the Au-Ag-Bi compound Au₃AgBi₂ in #139 was studied in OFR2, where its density of states N(E) averaged over approximately EF ± 0.2 eV equals 0.420 states/eV per atom.